Calculated properties

Q: What does HSE06 give for Cu<sub>3</sub>FeIn<sub>2</sub>S<sub>6</sub> (C2) (remark: not the ground state; doubtful: it includes the strain energy of another functional's geometry)?
A: The mixing energy relative to CuInS<sub>2</sub> and CuFeS<sub>2</sub> in the P-4m2 structure is -183.7 meV/atom.